Calculated properties

## rhombohedral SrNi(SeO4)2 in R-3, rhombohedral
hybrid DFT (HSE06) results
computed band gap: 5.06 eV

## Zr6MoIr5 in Cmmm
DFT (r2SCAN) results
computed band gap: 0.00 eV

## hexagonal Rb3Co2H9 in P63/mmc, hexagonal
hybrid DFT (HSE06) results
computed band gap: 3.94 eV

## monoclinic Rb4HI2Cl in P2/m, monoclinic
hybrid DFT (HSE06) results
computed band gap: 4.60 eV

## tetragonal K3Zn2Cl2F5 in I4/mmm, tetragonal
hybrid DFT (HSE06) results
computed band gap: 6.04 eV

## monoclinic C12H14N4O2 in P21/c, monoclinic
hybrid DFT (HSE06) results
computed band gap: 4.12 eV

## tetragonal LiP7 in I41/acd, tetragonal
hybrid DFT (HSE06) results
computed band gap: 2.39 eV

## hexagonal Ca5Mg19Si12 in P-62m, hexagonal
hybrid DFT (HSE06) results
computed band gap: 0.00 eV

## Cu2MgO4 in Fd-3m
hybrid DFT (HSE06) results
computed band gap: 2.09 eV

## tetragonal CaCo2Ge2 in P4/nmm, tetragonal
hybrid DFT (HSE06) results
computed band gap: 0.00 eV

## monoclinic Cs2Cu2HgCl6 in C2/m, monoclinic
r2SCAN+rVV10 results
computed band gap: 0.26 eV

## ZnSc2O4 in Fd-3m
hybrid DFT (HSE06) results
computed band gap: 4.88 eV

## monoclinic Ta2VSe2S4 in Cm, monoclinic
r2SCAN+rVV10 results
computed band gap: 0.52 eV

## orthorhombic NaSr2Cd2Sb3 in Pnma, orthorhombic
r2SCAN+rVV10 results
computed band gap: 0.52 eV

## orthorhombic BaAl2O4 in Pnma, orthorhombic
hybrid DFT (HSE06) results
computed band gap: 4.38 eV
experiment: BaAl2O4 (P63): band gap 5.8 eV (approximate)

## tetragonal La5InSe4 in I4/m, tetragonal
hybrid DFT (HSE06) results
computed band gap: 0.00 eV